| formula | case | theory | remark | result |
|---|---|---|---|---|
| clean (1̄11) surface of monoclinic HfO₂ | ordered monolayer of the thiol C18H38S (R-SH → RS* + H*, R = octadecyl, H* on a surface anion), coverage 4.58 molecules nm⁻², 2 per surface cell | optB88-vdW on rev-vdW-DF2 geometries | not checked against measurements; protons moved, so the layer isn't quite the equation's product | energy change per molecule on reaction of the gas with the uncoated surface (negative if energy is released) -3.26 eV |
| pristine (111) facet of Cu | ordered monolayer of the phosphonic acid C6H7O3P (R-PO(OH)2 → RPO3H* + ½ H2, R = phenyl), coverage 3.64 molecules nm⁻², 1 per surface cell | r2SCAN+rVV10 on rev-vdW-DF2 geometries | not checked against measurements | energy change per molecule on reaction of the gas with the uncoated surface (negative if energy is released) -1.95 eV; WF of the uncoated surface 4.95 eV |
| pristine (110) facet of W | ordered monolayer of the carboxylic acid C19H38O2 (R-COOH → RCOO* + ½ H2, R = octadecyl), coverage 4.72 molecules nm⁻², 1 per surface cell | rev-vdW-DF2 | not checked against measurements | energy change per molecule on reaction of the gas with the uncoated surface (negative if energy is released) -3.66 eV; ΔE_rxn per unit area (vs uncoated surface + gas, negative if exothermic) -17.2 eV/nm²; WF of the uncoated surface 5.07 eV |
| pristine (0001) facet of Ru | ordered monolayer of the alcohol C4H10O (R-OH → RO* + ½ H2, R = butyl), coverage 5.29 molecules nm⁻², 1 per surface cell | optB88-vdW on rev-vdW-DF2 geometries | not checked against measurements | energy change per molecule on reaction of the gas with the uncoated surface (negative if energy is released) -1.16 eV |
| bare α-Al2O3(0001) | ordered monolayer of the carboxylic acid C7H6O2 (R-COOH → RCOO* + H*, R = phenyl, H* on a surface anion), 5.11 molecules per nm², 2 per cell | r2SCAN+rVV10 on rev-vdW-DF2 geometries | not checked against measurements | energy change per molecule on reaction of the gas with the uncoated surface (negative if energy is released) -2.65 eV |
| bare Mo(110) | ordered monolayer of the carboxylic acid C3H6O2 (R-COOH → RCOO* + ½ H2, R = ethyl), 4.09 molecules per nm², 2 per cell | BEEF-vdW on rev-vdW-DF2 geometries | not checked against measurements; a carboxylate has bent over, and binds through its carbon too | energy change per molecule on reaction of the gas with the uncoated surface (negative if energy is released) -1.83 eV |
| bare (111) surface of Cu₂O | ordered monolayer of the amine C8H19N (R-NH2 → RNH2*, R = octyl), coverage 4.84 molecules nm⁻², 3 per surface cell | rev-vdW-DF2 | not checked against measurements; a non-stoichiometric surface may be more stable; not every molecule is bonded to the surface; includes a rearrangement of the surface | energy change per molecule on reaction of the gas with the uncoated surface (negative if energy is released) -1.87 eV; ΔE_rxn per unit area (vs uncoated surface + gas, negative if exothermic) -9.0 eV/nm² |
| pristine (111) facet of Ag | ordered monolayer of the phosphonic acid C12H27O3P (R-PO(OH)2 → RPO3H* + ½ H2, R = dodecyl), coverage 4.63 molecules nm⁻², 1 per surface cell | r2SCAN+rVV10 on rev-vdW-DF2 geometries | not checked against measurements | energy change per molecule on reaction of the gas with the uncoated surface (negative if energy is released) -2.29 eV; WF of the uncoated surface 4.53 eV |
| pristine (0001) facet of Co | ordered monolayer of the phosphonic acid C12H27O3P (R-PO(OH)2 → RPO3* + H2, R = dodecyl), coverage 4.76 molecules nm⁻², 1 per surface cell | rev-vdW-DF2 | not checked against measurements | energy change per molecule on reaction of the gas with the uncoated surface (negative if energy is released) -2.34 eV; ΔE_rxn per unit area (vs uncoated surface + gas, negative if exothermic) -11.1 eV/nm²; WF of the uncoated surface 5.22 eV |
| bare TiN(100) | ordered monolayer of the alkyne C6H10 (R-C≡CH → RCC* + ½ H2, R = butyl), 4.48 molecules per nm², 2 per cell | optB88-vdW on rev-vdW-DF2 geometries | not checked against measurements | energy change per molecule on reaction of the gas with the uncoated surface (negative if energy is released) -0.81 eV |
| pristine (111) facet of Au | ordered monolayer of the thiol C6HF5S (R-SH → RS* + ½ H2, R = pentafluorophenyl), coverage 3.43 molecules nm⁻², 2 per surface cell | rev-vdW-DF2 | not checked against measurements; without the metal adatoms that real thiolates bind; without the herringbone reconstruction | energy change per molecule on reaction of the gas with the uncoated surface (negative if energy is released) -0.80 eV; ΔE_rxn per unit area (vs uncoated surface + gas, negative if exothermic) -2.7 eV/nm² |
| bare (101̄0) surface of AlN | ordered monolayer of the thiol C8H18S (R-SH → RS* + H*, R = octyl, H* on a surface anion), coverage 2.59 molecules nm⁻², 2 per surface cell | optB88-vdW on rev-vdW-DF2 geometries | not checked against measurements | energy change per molecule on reaction of the gas with the uncoated surface (negative if energy is released) -3.87 eV |
| bare anatase TiO₂(101) slab | ordered monolayer of the carboxylic acid C5H10O2 (R-COOH → RCOO* + H*, R = butyl, H* on a surface anion), coverage 2.58 molecules nm⁻², 1 per surface cell | r2SCAN+rVV10 on rev-vdW-DF2 geometries | not checked against measurements | energy change per molecule on reaction of the gas with the uncoated surface (negative if energy is released) -1.78 eV |
| H-terminated Si(111) (one H per surface Si atom) | ordered monolayer of the alkene C8H8 (Si-H* + R-CH=CH2 → Si-CH2CH2R*, R = phenyl), coverage 5.21 molecules nm⁻², 2 per surface cell | BEEF-vdW on rev-vdW-DF2 geometries | not checked against measurements | energy change per molecule on reaction of the gas with the uncoated surface (negative if energy is released) -0.86 eV |
| clean (1̄11) surface of monoclinic ZrO₂ | ordered monolayer of the carboxylic acid C11H5F17O2 (R-COOH → RCOO* + H*, R = 1H,1H,2H,2H-perfluorodecyl, H* on a surface anion), coverage 3.38 molecules nm⁻², 3 per surface cell | BEEF-vdW on rev-vdW-DF2 geometries | not checked against measurements | energy change per molecule on reaction of the gas with the uncoated surface (negative if energy is released) -2.58 eV |
| bare monoclinic WO3(001) | ordered monolayer of the thiol C11H24S (R-SH → RS* + H*, R = undecyl, H* on a surface anion), 1.84 molecules per nm², 1 per cell | rev-vdW-DF2 | not checked against measurements; protons moved, so the layer isn't quite the equation's product | energy change per molecule on reaction of the gas with the uncoated surface (negative if energy is released) -1.67 eV; ΔE_rxn per unit area (vs uncoated surface + gas, negative if exothermic) -3.1 eV/nm² |